Task: estimate the HSE06 result for a neutral interstitial H atom (H_i) in trigonal KMnSbCl6 (P312) (27-atom cell, μ_i = μ_i(pure element)) (remark: doubtful: it includes the strain energy of another functional's geometry).
Answer: formation energy 1.88 eV

Task: estimate the optB88-vdW result for neutral antisite Se on the Mg sublattice (SeMg) in orthorhombic MgSe2 (Pnnm) (selenium-rich, 24 atoms/cell) (remark: doubtful: it includes the strain energy of another functional's geometry).
Answer: formation energy 1.75 eV

Q: What does r2SCAN give for a neutral Te vacancy defect (VTe) (site 1 of 2) in orthorhombic ordered AgSn0.5Ge0.5Te2 (Fmm2) (32-atom cell, μ_i = μ_i(pure element))?
A: The formation energy is 0.49 eV.

Task: estimate the HSE06 result for the neutral In self-interstitial (In_i) in rhombohedral Rh3In4 (R-3m) (rhodium-rich, 28 atoms/cell) (remark: doubtful: it includes the strain energy of another functional's geometry).
Answer: formation energy 1.63 eV